{"compound": "Al(CH3)2 adsorbed on Al-terminated RuAl(100) precovered with 2.5 (EtCp) per nm²", "system": "1.61 nm² cell", "method": "r2SCAN+rVV10//rev-vdW-DF2", "remark": "the same calculation in rev-vdW-DF2 missed its lab check on clean surfaces; the layer rearranges into a higher form than its reference, and a lower one may exist; an adsorbed state may be short-lived; the search may have missed a lower arrangement of the layer", "formation energy E_f with respect to solid aluminum and gaseous CH4 and H2 [eV]": 1.40}
{"compound": "reaction Ir(hfac)(CO)2(g) + 2 HCOOH(g) → Ir(s) + CF3CHO(g) + 7 CO(g) + 1/2 H2(g) + 3 HF(g)", "system": "hfac: hexafluoroacetylacetonate", "method": "ωB97M-V with measured sublimation enthalpies", "remark": "this method missed its lab check", "heat of reaction at 298 K (ΔH) [eV]": 3.07}
{"compound": "amorphous In-Zn oxide (In:Zn = 1:1)", "system": "O atom (bonded to 2 In and 1 Zn; 3.14 Å from the defect) at interstitial H (charge -1; as a hydroxyl; nearest metals Zn at 2.6 Å, Zn at 2.6 Å, In at 2.7 Å, In at 2.7 Å and Zn at 3.0 Å)", "method": "LAK on r2SCAN geometries", "remark": "such values missed their lab check; a learned potential made the glass; it may ionize in a larger cell; metals trap two of the electrons, and in HSE06 such forms are almost never as stable as charge +1; includes a lasting rearrangement of the glass", "¹⁷O NMR quadrupolar coupling parameter C_Q [MHz]": 4.86}
{"compound": "Si0.5Ge0.5(100) with Si–OH and Ge–H on every dimer, alternating sides along the dimer row", "system": "surface Ge atom (bonded to H, Si and Ge, and to Ru of the adsorbate; 1.4 Å below the adsorbate-free surface's top heavy atom) beside reacted RuO4 (split into O2Ru (on Ge and Si), O (on Si) and O (on Ge and Si)), coverage 0.82 × 10¹⁴ cm⁻²", "method": "r2SCAN+rVV10", "remark": "one random arrangement of the alloy; other products may be lower", "bond distance R(Ge–H) [angstrom]": 1.55, "bond distance R(Ge–Si) [angstrom]": 2.38, "bonded Ge–Ge distance [angstrom]": 2.44, "substrate–adsorbate bond distance d(Ge–Ru) [angstrom]": 2.44}
{"compound": "orthorhombic SnAg3", "space_group": "Pmmn", "system": "Strukturbericht D0_a, b < c < a setting, shearing along [001] on (010), other stresses held at zero", "method": "r2SCAN meta-GGA", "energy increase ΔE relative to the unsheared crystal at 1.4% shear strain [meV atom⁻¹]": 0.4, "energy increase ΔE relative to the unsheared crystal at 3.5% shear strain [meV atom⁻¹]": 2.2, "energy increase ΔE relative to the unsheared crystal at 7% shear strain [meV atom⁻¹]": 8.2, "energy increase ΔE relative to the unsheared crystal at 8.8% shear strain [meV atom⁻¹]": 12.2, "energy increase ΔE relative to the unsheared crystal at 9.6% shear strain [meV atom⁻¹]": 14.5, "energy increase ΔE relative to the unsheared crystal at 10.5% shear strain [meV atom⁻¹]": 16.7}
{"compound": "pristine C54 TiSi2(001)", "system": "surface Ti atom (bonded to 8 Si, and to Cl of the adsorbate; level with the adsorbate-free surface's top heavy atom; one of 3 alike) beside reacted SiMeCl3 (split into CH3Cl2Si (on Si and Ti) and Cl (on Ti)), coverage 0.64 × 10¹⁴ cm⁻²", "method": "r2SCAN+rVV10", "remark": "the thin slab distorts; the surface is metastable, as it has a lower form; other products may be lower", "smallest bond length d(Ti–Si) [angstrom]": 2.59, "largest bond length d(Ti–Si) [angstrom]": 2.89, "substrate–adsorbate bond distance d(Ti–Cl) [angstrom]": 2.61}
{"compound": "surface fragment Al(Me-amd)Cl2 on the Al/Ir-terminated (110) face of IrAl", "system": "Me-amd: N,N'-dimethylacetamidinate", "method": "rev-vdW-DF2", "remark": "this method missed its lab check on binding energies", "free energy of adsorption with harmonic vibrational contributions at 300 °C and 10 Pa [eV]": -0.11, "free energy of adsorption with harmonic vibrational contributions at 400 °C and 10 Pa [eV]": 0.23}
{"compound": "amorphous GeSe", "system": "reaction Ge-Ge + H2O → Ge-OH + H-Ge of one molecule with one Ge-Ge bond, mean over 3 typical bonds", "method": "rev-vdW-DF2 on r2SCAN+rVV10 geometries", "remark": "barely checked against measurements; a learned potential made the glass; probably about 0.2 eV too low, to judge by coupled cluster on molecules; many such bonds gave no path; at some sites the attacked bond doesn't fully break; at some sites it includes the molecule's move from another atom, where it may react more easily", "activation energy E_a from the lowest-energy pre-reaction state at the bond [eV]": 2.11}
{"compound": "the reaction Ru(acac)2(CO)2* → Ru(CH3C(O)CHC(CH2)O)(acac)(CO)2* + H* on Ru(0001) precovered with 13.2 Al per nm²", "system": "1.59 nm² cell, acac: acetylacetonate", "method": "optB88-vdW//rev-vdW-DF2", "remark": "the same calculation in rev-vdW-DF2 missed its lab check on clean surfaces' barriers; the surface itself rearranges; the search may have missed a lower arrangement of the layer", "activation energy from the adsorbed reactant [eV]": 1.46}
{"compound": "clean Mo(110)", "system": "surface Mo atom (bonded to 10 Mo, and to Mo of the adsorbate; level with the adsorbate-free surface's top heavy atom) beside intact adsorbed Mo(NMe2)4, coverage 0.89 × 10¹⁴ cm⁻²", "method": "r2SCAN on r2SCAN+rVV10 geometries", "remark": "partly dissociated, with a bond stretched by over 18%", "Bader effective charge of molybdenum in the ground state [e]": 0.03, "net Bader charge of the core-ionized molybdenum atom, core-hole charge included [e]": -0.44}
{"compound": "adsorbate-free TiC(100)", "system": "ordered monolayer of the thiol C8H18S (R-SH → RS* + ½ H2, R = octyl), coverage 5.36 molecules nm⁻², 1 per surface cell", "method": "optB88-vdW on rev-vdW-DF2 geometries", "remark": "not checked against measurements", "energy change per molecule on reaction of the gas with the uncoated surface (negative if energy is released) [eV]": -1.50}
{"compound": "the transition state of the gas-phase protolysis TaH3Cp2 + HI → TaH2Cp2I + H2", "system": "singlet path", "method": "ωB97X-D3(BJ)", "length of the forming H–H bond [angstrom]": 0.77, "Mayer bond order (MBO) of the H–H bond being formed": 0.83}
{"compound": "a free-standing (112) film of 8 cation layers cut from tetragonal (P42/nmc) Hf0.5Zr0.5O2", "system": "indexed on a 3.6 × 3.6 × 5.2 Å cell, Hf and Zr in alternate planes, with 5 H2O taken up on each face per 37 Å² cell", "method": "PBEsol on r2SCAN+rVV10 geometries", "remark": "the same calculation in r2SCAN+rVV10 missed its lab check; it may have no barrier to the lower form; only metastable", "surface energy γ (mean of both faces, relative to the crystal and free H2O at 0 K) [J m⁻²]": -0.87}
{"compound": "amorphous phase of In-Ga-Zn-O with 2:1:3 cation stoichiometry", "system": "O atom (bonded to 2 Ga and 1 Zn; 3.45 Å from the defect) at an O vacancy (charge 0; the missing O was bonded to 2 In, 1 Ga and 1 Zn; nearest metals In at 1.7 Å, Zn at 1.9 Å, Ga at 2.1 Å, In at 2.7 Å and Zn at 3.7 Å)", "method": "LAK on r2SCAN geometries", "remark": "such values missed their lab check; a learned potential made the glass", "¹⁷O NMR quadrupolar coupling parameter C_Q [MHz]": -3.75}
{"compound": "a-Si3N4 (NH2 areal density = 4.3 nm⁻², NH areal density = 4.3 nm⁻²)", "system": "etch step (*N)SiF3 + HF(g) + NH3(g) → *NH + NH3(g) + SiF4(g) (HF breaking the last Si-N back bond, with NH3 as the proton's relay; once the site has reacted with 2 HF), at the Si atom initially coordinated to three F at 1.57, 1.58 and 1.59 Å and one N at 1.68 Å, breaking the 1.68 Å bond, 1.16 nm² supercell", "method": "r2SCAN+rVV10", "remark": "one patch of a glass that a learned potential made; one site of one small amorphous model; the reference surface relaxed to a lower form; the surface is metastable, as it has a lower form", "zero-point energy term ΔZPE in the reaction barrier from the adsorbed state [eV]": -0.03, "zero-point vibrational energy (ZPVE) contribution to the transition state energy relative to isolated reactants [eV]": 0.12, "zero-point vibrational energy (ZPVE) correction to the coadsorption energy of the two unreacted molecules [eV]": 0.15}
{"compound": "HfS2 (P-3m1) with P on 5.56% of the S sites (1.7×10²¹ cm⁻³)", "system": "bulk layered structure, periodically repeated neutral impurities, r2SCAN+rVV10 lattice of the pure host, spin-orbit coupling not included", "method": "LAK on r2SCAN+rVV10 geometries", "remark": "the same calculation in HSE06 missed its lab check", "optical effective mass m*_opt (undoped host, rigid bands, same hole concentration) [m_0]": 0.929, "bare plasma frequency ω_p of the pristine host under rigid-band p-type doping to the same carrier density [eV]": 1.57}